Simulation summary

With RPBE ΔSCF on r²SCAN+rVV10 geometries, we obtain for a surface Cu atom (bonded to 9 Cu, and to Cl and Ta of the adsorbate; 0.1 Å above the adsorbate-free surface's top heavy atom; one of 3 alike) beside the adsorbed product of the step TaCl5 → TaCl4* + Cl* on bare Cu(111) (coverage 1.14 per nm²) (remark: its lab check passed, but had no case like this; the product may have lower forms) a core-level Cu 2p3/2 binding energy (from the Fermi level, calibrated to one measured line) of 932.64 eV and a core-level Cu 2p3/2 binding-energy shift (relative to the substrate's own line) of -0.17 eV.